Simulation summary

r2SCAN+D3(BJ) gives the Ca₄AuSnN₂(110) surface (Amm2) (4.3 Å slab) a surface energy per unit area of 1.07 J/m^2.

r2SCAN+SOC gives the Y₃Au₂Zn(110) surface (P4/mmm) (10.1 Å slab) a surface energy per unit area of 1.08 J/m^2.

PET-OMat-S (machine-learned potential) gives the (11-20) surface of Rh4Co (R-3m) (4.0 Å film) a surface energy per unit area of 2.29 J/m^2.

HSEsol gives the Y₂Rh₂Zn(100) surface (C2/c) (9.5 Å slab) (remark: doubtful: it includes the strain energy of another functional's geometry) a surface energy per unit area of 1.47 J/m^2.

BEEF-vdW gives the IrRhPd(101̄0) surface (P3̄m1) (7.0 Å slab) (remark: doubtful: it includes the strain energy of another functional's geometry) a surface energy per unit area of 2.17 J/m^2.

EAM (force field) gives the (001) surface of FePd3Cu (Cmcm) (7.7 Å film) a surface energy per unit area of 1.66 J/m^2.

MACE-MPA-0 (machine-learned potential) gives the (100) surface of Ca2Ag (I4/mmm) (5.5 Å film) a surface energy per unit area of 0.59 J/m^2.

HSE06 gives the (001) surface of Ta10Nb (C2/m) (21.3 Å film) (remark: doubtful: it includes the strain energy of another functional's geometry) a surface energy per unit area of 2.80 J/m^2.

r2SCAN gives the (110) surface of Ag4CuZn5 (P4/mmm) (6.3 Å film) a surface energy per unit area of 1.11 J/m^2.

MEAM (force field) predicts that the (10-10) surface of Co2Pd (P-62m) (3.9 Å film) has a surface energy per unit area of 2.14 J/m^2.

HSEsol gives the Nb₂Au₃(110) surface (I4/mmm) (6.1 Å slab) (remark: doubtful: it includes the strain energy of another functional's geometry) a surface energy per unit area of 1.96 J/m^2.

PBEsol gives the Y₂Pd₂Cu₃(110) surface (C2/m) (7.7 Å slab) a surface energy per unit area of 1.61 J/m^2.

r2SCAN+D3(BJ)-ATM gives the YHOS(010) surface (P2₁/m) (9.7 Å slab) a surface energy per unit area of 0.92 J/m^2.

r2SCAN+D3(BJ)-ATM gives the LaYPt₂(010) surface (Amm2) (3.8 Å slab) a surface energy per unit area of 1.25 J/m^2.

HSE06 gives the Hf₅TaC₆(010) surface (C2/m) (9.7 Å slab) (remark: doubtful: it includes the strain energy of another functional's geometry) a surface energy per unit area of 3.78 J/m^2.

mBEEF gives the La₂Pd₆Sn(101̄1) surface (P3̄m1) (11.6 Å slab) (remark: doubtful: it includes the strain energy of another functional's geometry) a surface energy per unit area of 1.04 J/m^2.

LDA predicts that the FeGaAl(100) surface (I4mm) (12.1 Å slab) (remark: doubtful: it includes the strain energy of another functional's geometry) has a surface energy per unit area of 2.78 J/m^2.

r2SCAN gives the SrPd₂Al(101̄0) surface (P6₃/mmc) (3.8 Å slab) a surface energy per unit area of 1.33 J/m^2.

SevenNet-0 (machine-learned potential) predicts that the Rb₂NiSb₂(100) surface (Cmcm) (14.7 Å slab) has a surface energy per unit area of 0.08 J/m^2.

r2SCAN gives the MgScS₂(101̄0) surface (R3̄m) (10.4 Å slab) a surface energy per unit area of 1.01 J/m^2.

PBEsol gives the (110) surface of Ti2WAl (Fm-3m) (8.9 Å film) a surface energy per unit area of 2.34 J/m^2.

HSE06 gives the (100) surface of Li2MnTeO6 (C2) (4.7 Å film) a surface energy per unit area of 0.91 J/m^2.

HSE06 predicts that the (010) surface of ScCoTiSi2 (C2/m) (7.7 Å film) (remark: doubtful: it includes the strain energy of another functional's geometry) has a surface energy per unit area of 2.44 J/m^2.

WC predicts that the BeZnTe₂(110) surface (I4̄2d) (10.3 Å slab) (remark: doubtful: it includes the strain energy of another functional's geometry) has a surface energy per unit area of 0.49 J/m^2.